First-principles data

At the HSE06 ΔSCF on r2SCAN+rVV10 geometries level, a surface Ga atom (bonded to 3 O, and to C of the adsorbate; 2.2 Å below the adsorbate-free surface's top heavy atom) beside intact adsorbed CO on OH-terminated amorphous InGaZnO4 (6.9 OH nm⁻²) (adsorbed at an areal density of 0.86/nm²) (remark: its lab check passed, but had no case like this; one small patch, and a learned potential made the glass; the surface is metastable, as it has a lower form; its calibration, in a metal, may not carry over; at best metastable, as a reacted form is lower; a bond of the surface opens) shows a core-level Ga 2p3/2 binding energy (from the vacuum level of the adsorbate-free surface, calibrated to one measured line) of 1122.14 eV.